{"compound": "In₂BaP₂", "space_group": "#11", "method": "r2SCAN meta-GGA", "compression modulus [GPa]": 44}
{"compound": "PtZnNa₂O₄", "space_group": "#13", "system": "temperature: 600, bands: hse06, carriers: holes, doping: 19", "method": "AMSET without the carriers' screening of phonons (r²SCAN's bands fitted to HSE06's, with spin-orbit coupling)", "Seebeck coefficient calculated with AMSET at 600 K and a hole concentration of 10¹⁹ cm⁻³ [uV/K]": 528, "peak thermoelectric power factor (PF) for holes calculated with AMSET at 600 K [μW/(cm K²)]": 0.9, "peak thermoelectric power factor (PF) for holes along the most favorable axis calculated with AMSET at 600 K [μW/(cm K²)]": 1.4, "p-type power factor anisotropy at 600 K (AMSET, best-axis peak over worst-axis value at the same doping)": 2.7, "maximum p-type thermoelectric figure of merit at 600 K (assumed κ_L)": 0.05}
{"compound": "ZrSc₄N₅", "space_group": "#87", "method": "r2SCAN meta-GGA", "E_f [eV/atom]": -2.17}
{"compound": "Ga₉Pd₂Ho₃", "space_group": "#71", "method": "r2SCAN meta-GGA", "E_f [eV/atom]": -0.70}
{"compound": "HfTa3C4", "space_group": "Cmmm", "system": "wavelength: 633, thickness: 10", "method": "PBEsol, from the optical spectrum", "Drude plasma frequency [eV]": 6.51}
{"compound": "rock-salt SrO", "space_group": "Fm-3m", "method": "Boltzmann equation in the hybrid HSE06", "wave-like tunneling fraction of κ_L at 300 K from the Boltzmann transport equation with HSE06 [%]": 1.00, "anisotropy factor κ_lat(max)/κ_lat(min) at T = 300 K from the BTE with the HSE06 hybrid functional": 1.00, "smallest eigenvalue of κ_lat (HSE06, phonon BTE, T = 300 K) [W m-1 K-1]": 11.68, "average fractional linewidth Γ/ω at T = 300 K from the HSE06 phonon BTE [%]": 2.99, "direction-averaged lattice thermal conductivity κ_lat at 300 K from the HSE06 phonon BTE [W m-1 K-1]": 11.68, "κ_l,avg (HSE06, T = 300 K, grain size 20 nm) [W m-1 K-1]": 4.06, "experiment": "thermal conductivity 10 W/(m K) (ceramic, 298 K)"}
{"compound": "Ag₃SbS₄", "space_group": "#31", "system": "bands: hse06, direction: fastest, kelvin: 300, field: 20, length: 50, mass: 0.26", "method": "ensemble Monte Carlo (on r²SCAN's valleys corrected by HSE06, with an input set by hand)", "remark": "with an input chosen by hand", "peak drift velocity v_p of electrons [10⁷ cm/s]": 0.99, "field required for 90% of maximum electron velocity [kV/cm]": 42, "drop in electron drift velocity from its peak to its value at twice the peak field [%]": 15, "drift velocity of electrons in an electric field of 20 kV/cm [10⁷ cm/s]": 0.565, "electron ⟨E⟩ at 20 kV/cm [eV]": 0.057, "mean electron velocity over the first 50 nm of travel (E = 20 kV/cm) [10⁷ cm/s]": 0.49}
{"compound": "SrO2", "space_group": "I4/mmm", "method": "r²SCAN, harmonic", "max. phonon freq. (r2SCAN) [cm⁻¹]": 929, "lowest cell-doubling phonon frequency (r2SCAN, negative if imaginary) [cm⁻¹]": 17, "upper edge divided by lower edge of the lowest-frequency gap in the r2SCAN phonon spectrum (set to 1 without a gap)": 2.3, "volumetric lattice heat capacity C_V/V at 298 K from r2SCAN harmonic phonons [MJ/(m³·K)]": 2.541}
{"compound": "ilmenite-type magnesium metagermanate", "space_group": "#148", "system": "temperature: 300", "method": "HSE06+D3", "c-axis lattice thermal conductivity at 300 K from the Boltzmann transport equation with HSE06 [W m-1 K-1]": 16.91}
{"compound": "Ti₄GaN₃", "space_group": "#194", "method": "r2SCAN meta-GGA", "modulus of rigidity [GPa]": 158, "elastic modulus [GPa]": 381}
{"compound": "Pu₂Si₃", "space_group": "#63", "method": "r2SCAN meta-GGA", "compression modulus [GPa]": 88}
{"compound": "KVO₂(SO₄)·H₂O", "space_group": "#14", "method": "HSE06 hybrid DFT", "calculated smallest direct gap [eV]": 4.85, "theoretical density [g/cm³]": 2.70, "energy relative to competing phases [meV/atom]": 31}